Computed values

Q: What does SCAN+rVV10 give for FeTa2S6 in C2/m (remark: doubtful: it includes the strain energy of another functional's geometry)?
A: The E_form is -0.97 eV per atom.

Q: What does HSE06 give for the (11-20) surface of IrPd5 in P-6m2 (4.1 Å film)?
A: The DOS within ~0.2 eV of EF is 0.849 states/eV per atom.